Calculated properties

According to SevenNet-l3i5 (machine-learned potential), YScIn2N4 [I4/mmm] (strained +1.5% in shear between [001] and [100]) has an energy difference ΔE with respect to the unstrained lattice of 0.803 meV/atom and a shear stress of 1.304 GPa.

At the DFT (LDA) level, ZrSnPtSe6 [R3] (remark: doubtful: the gap is so narrow that the bands may be inverted) shows a conduction-band effective mass of 1.16 m0.

According to PBEsol+SOC, ordered Ta0.5Nb0.5P [P-6m2] (+2.25% (0001) biaxial strain) has a theoretical electronic band gap of 0.00 eV.

At the PBE+D3 level, LiAgIn2Se4 [I-4] (remark: without LO-TO splitting) shows a top zone-centre optical mode of 354 1/cm.

At the GW (G0W0 from PBE) level, TiSiO4 [Cmmm] (-0.8% biaxial strain in the (010) plane) shows a theoretical direct band gap of 2.810 eV.

According to DFT-PBEsol, Mn3Al [I4/mmm] (-2% (001) biaxial strain) has a magnetic moment of 0.39 μB/atom.

According to DFT-PBEsol, Sc4CdPb [P-6m2] (+3% uniaxial strain along [1-100]) has a mean atomic volume of 22.6 A^3/atom.

At the DFT-PBE level, SnSi6C7 [R3m] (uniaxially strained by +3% along [11-20]) shows a conduction-band effective mass of 0.39 m0.

According to MACE-MPA-0 (machine-learned potential), CrTa [Cmmm] has a bulk modulus K of 240 GPa.

According to PET-MAD-S 1.6 (machine-learned potential), ordered Hf0.5Zr0.5Si [P4/mmm] has a Hill-averaged shear modulus GH of 44.01 GPa, a Hill-averaged Young's modulus of 118.1 GPa, an elastic stiffness c11 of 187.5 GPa, an elastic stiffness c12 of 158.5 GPa, an elastic stiffness c13 of 27.10 GPa and an elastic stiffness c33 of 317.0 GPa.

According to DFT-PBEsol, ordered Hf0.5Ti0.5N [C2/m] (C2/m-ordered) has a formation enthalpy of -1.94 eV/atom.

According to DFT-PBEsol, ordered Si0.5Ge0.5 [P-6m2] has a mean atomic volume of 21.4 A^3/atom.